DFT results

hybrid DFT (HSE06) run on In replacing Si near the amorphous SiO2/amorphous InGaZnO4 interface (structural model 2), distance to interface 1 = 5.7 Å, in a-SiO2, O coordination number 4 (remark: one site in one model; this method missed its lab check) finished: vertical CTL (0 → -1) referenced to the VBM of a-InGaZnO4 = 2.25 eV, relaxation energy after the vertical transition from charge 0 to -1 = 1.79 eV, ΔQ (0/-1) = 4.3 amu^½ Å